Ge dangling bond with two Ge and one Si back-bond near the SiO2/Si0.25Ge0.75(001) interface, the Si0.25Ge0.75 relaxed, 0.5 Å into the Si0.25Ge0.75 from interface 2, total charge +1, reaction: Ge-H + H in a bond of the channel → bare Ge + H2 by HSE (remark: one path at one site in one model; this method missed its lab check) -> transition state energy (E_TS) with respect to the isolated neutral DB, gaseous H2 and a hole at the Si0.25Ge0.75 valence band edge 1.13 eV, energy of the final state with respect to the bare neutral dangling bond, a free H2 molecule and a hole at the Si0.25Ge0.75 valence band maximum 0.36 eV